Simulation summary

We ran r2SCANh on Hf8Sn7O28(CO4) (space group Fmmm) and found that its formation enthalpy is -2.58 eV/atom. We ran r2SCAN meta-GGA on orthorhombic Mn3B (space group Cmcm) and found that its formation energy of the most stable exchange antisite pair is 3.00 eV. We ran DFT (PBEsol) on the (001) face of tetragonal Sr2Nb5O9 (space group P4/mmm) and found that its γ_surf is 1.08 J/m2. When orthorhombic Sr2MgCu2 (space group Immm) is calculated with r2SCAN+rVV10, the formation enthalpy is -0.01 eV/atom.